Calculated properties

Crystal; System; Method; Remark; Electron-phonon coupling constant λ; Electrons' mean free path at 300 K [nm]
fcc calcium; 2 GPa; PBEsol; doubtful; 0.168; 13.47